Compound  Space group  Theory  Voigt–Reuss–Hill shear modulus [GPa]  Isotropic Young's modulus in the Voigt–Reuss–Hill (VRH) scheme [GPa]  ω_max(Γ) of the simulation cell [cm-1]  Energy relative to the composition-weighted average of Ga2Se3 and Ga2Te3 in their Cc forms [meV atom⁻¹]  Poisson's ratio from the Hill-averaged bulk and shear moduli  Polycrystalline longitudinal sound velocity [km/s]
Ga2Te2Se  Cc  PET-OMat-S+D3(BJ) (machine-learned potential)  18.93  46.51  262.8  2.211  0.229  3.145